Computed values

Q: What does r²SCAN+rVV10 give for PbTe(100) (Fm-3m) with a TiS3(001) (P2_1/m) overlayer?
A: The separation work is 0.385 J/m², the shortest nearest-neighbour distance across the interface is 3.65 angstrom and the interface dipole potential is 0.342 eV.

Task: estimate the r²SCAN+rVV10 with HSE06 band edges result for Pm-3m TaIr3(110) on Cmcm Gd3NbO7(100), fit 2 (remark: this method failed a lab check: a barrier's change between two metals on one substrate; 4f levels left out).
Answer: n-SBH 0.764 eV and p-SBH 3.50 eV

Task: estimate the GGA-PBEsol result for Pt2PdSc4 (space group I4/mmm).
Answer: incompressibility 111 GPa

Task: estimate the r²SCAN+rVV10 with HSE06 band edges result for the SnO(001) (P4/nmm)/Pb2OClF(010) (Cmme) heterojunction.
Answer: VBM of the film relative to the substrate 2.76 eV and CBM of the film relative to the substrate -0.331 eV

Q: What does r²SCAN+rVV10 with HSE06 band edges give for the Y6WO12(01-12) (R-3)/SnO2(100) (P4_2/mnm) heterojunction?
A: The VBM of the film relative to the substrate is 1.35 eV and the CBM of the film relative to the substrate is 2.92 eV.

Q: What does r²SCAN+rVV10 give for NiSb(0001) (P6_3/mmc) with a TaAs2(100) (C2/m) overlayer, coincidence cell 3?
A: The shortest nearest-neighbour distance across the interface is 2.27 angstrom and the contact potential difference Φ(film) − Φ(substrate) is 0.389 eV.

Q: What does r²SCAN+rVV10 give for ZnSiAs2(110) (I-42d) with a VH2(111) (Fm-3m) overlayer (remark: this method failed a lab check: work of separation)?
A: The separation work is 1.19 J/m².

Q: What does r²SCAN+rVV10 with HSE06 band edges give for Pm-3m BaZrO3(110) on I-42d CdSnP2(110)?
A: The VBM of the film relative to the substrate is -2.80 eV and the CBM of the film relative to the substrate is 0.675 eV.

Task: estimate the r²SCAN+rVV10 result for Te(10-10) (P3_121) with a PtS2(0001) (P-3m1) overlayer.
Answer: separation work 0.291 J/m², shortest nearest-neighbour distance across the interface 3.22 angstrom and interface dipole potential 0.319 eV

Q: What does r²SCAN give for the Lu/GaP(001) interface?
A: The interfacial energy is -3.12 J/m².

Q: What does r²SCAN give for a stack with a mixed oxide of thulium (50%) and tungsten (50%) between amorphous SiO2 and amorphous HfO2 (remark: a learned potential made the glass)?
A: The threshold-voltage change (ΔVTH) is -0.136 V, the thickness gain is 3.44 angstrom and the energy per cation relative to the crystalline oxide is 0.027 eV.

Task: estimate the r²SCAN+rVV10 with HSE06 band edges result for P63/mmc InGaO3(0001) on P63/mmc AgCoO2(0001).
Answer: VBM of the film relative to the substrate -2.22 eV and CBM of the film relative to the substrate -1.72 eV

Task: estimate the r²SCAN+rVV10 result for P4/mbm V3B2(100) on I-42d MgSiAs2(101).
Answer: shortest nearest-neighbour distance across the interface 1.99 angstrom and interface dipole potential -0.651 eV

Task: estimate the r²SCAN+rVV10 result for CuRhO2(10-14) (R-3m) with an AlF3(10-14) (R-3c) overlayer.
Answer: shortest nearest-neighbour distance across the interface 1.73 angstrom

Q: What does r²SCAN+rVV10 give for Fm-3m NbC(100) on F-43m HoAuSn(110)?
A: The shortest nearest-neighbour distance across the interface is 2.45 angstrom and the interface dipole potential is -0.173 eV.

Task: estimate the r²SCAN result for TaYN2(112) (space group Pnma).
Answer: vacuum work function 3.58 eV

Task: estimate the r²SCAN+rVV10 with HSE06 band edges result for the GeTe(110) (Fm-3m)/Bi2O2Se(103) (I4/mmm) heterojunction.
Answer: VBM of the film relative to the substrate 1.64 eV and CBM of the film relative to the substrate 0.969 eV

Q: What does r²SCAN+rVV10 with HSE06 band edges give for P63/mmc Tl(0001) on P-3m1 Hf2N2S(0001) (remark: this method failed a lab check: a barrier's change between two metals on one substrate)?
A: The n-SBH is -0.0926 eV and the p-SBH is 1.84 eV.

Task: estimate the r²SCAN+rVV10 result for Pm-3m ThTe(110) on Fm-3m K2S(110), fit 2 (remark: this method failed a lab check: work of separation).
Answer: separation work 0.974 J/m²

Task: estimate the r²SCAN result for GaCuTi2 (space group Fm-3m).
Answer: total magnetic moment per atom 0.00 μB per atom

Q: What does r²SCAN+rVV10 give for Cu2HgSiSe4(110) (Pmn2_1) with a WS2(0001) (P6_3/mmc) overlayer?
A: The separation work is 0.244 J/m², the shortest nearest-neighbour distance across the interface is 3.19 angstrom and the interface dipole potential is 0.0386 eV.

Q: What does r²SCAN+rVV10 with HSE06 band edges give for monolayer GaTe on Bi(0001) (remark: this method failed a lab check: a barrier's change between two contacts, against spectra)?
A: The n-SBH is 0.475 eV and the p-SBH is 1.65 eV.

Q: What does HSE06 + SOC give for the CdTe–ZnxMg1−xTe (x = 0.375) heterointerface, pseudomorphic on Zn0.375Mg0.625Te(001)?
A: The CBM of the second layer relative to the first layer is 0.746 eV, the VBM of the first layer relative to the second layer is 0.519 eV, the calculated energy gap of the first layer is 1.22 eV and the calculated energy gap of the second layer is 2.49 eV.

Q: What does r²SCAN give for Ru3W on top of amorphous HfO2 (remark: a learned potential made the glass; this method failed a lab check: effective work function on HfO₂)?
A: The metal gate effective work function is 4.33 eV.

Task: estimate the r²SCAN+rVV10 with HSE06 band edges result for Im-3m Mo(100) on R-3m LaCuO2(01-12) (remark: this method failed a lab check: a barrier's change between two metals on one substrate).
Answer: n-SBH 1.57 eV and p-SBH 2.24 eV

Task: estimate the r²SCAN+rVV10 result for Pnnm FeSe2(101) on F-43m AlP(110).
Answer: separation work 0.871 J/m², shortest nearest-neighbour distance across the interface 2.39 angstrom and interface dipole potential -0.237 eV

Q: What does r²SCAN give for Al alloyed with Sn (T = 900 K)?
A: The grain-boundary segregation free energy ΔG_seg is -0.706 eV, the E_seg at the most stable site is -0.892 eV and the volume increase per atom of solute in solid solution is 11.1 Å³.

Q: What does r²SCAN+rVV10 with HSE06 band edges give for the Ca(110) (Fm-3m)/CaNb2O4(010) (Pbcm) interface, coincidence cell 2 (remark: this method failed a lab check: a barrier's change between two metals on one substrate)?
A: The n-SBH is 1.27 eV and the p-SBH is 0.819 eV.

Task: estimate the r²SCAN+rVV10 result for KH(100) (Fm-3m) with a CdS(110) (F-43m) overlayer.
Answer: separation work 0.733 J/m², shortest nearest-neighbour distance across the interface 1.88 angstrom and interface dipole potential 3.61 eV

Task: estimate the r²SCAN+rVV10 with HSE06 band edges result for Fm-3m Ca(100) on I41/a BaWO4(001) (remark: this method failed a lab check: a barrier's change between two metals on one substrate).
Answer: n-SBH 0.652 eV and p-SBH 5.56 eV

Q: What does r²SCAN+rVV10 with HSE06 band edges give for the HoHg(111) (Pm-3m)/NaMgAs(001) (P4/nmm) interface (remark: this method failed a lab check: a barrier's change between two metals on one substrate; 4f levels left out)?
A: The n-SBH is -0.0143 eV and the p-SBH is 1.77 eV.

Task: estimate the r²SCAN+rVV10 with HSE06 band edges result for P4/nmm LaOBr(001) on R-3m KNdTe2(10-14) (remark: 4f levels left out).
Answer: VBM of the film relative to the substrate -3.12 eV and CBM of the film relative to the substrate 0.317 eV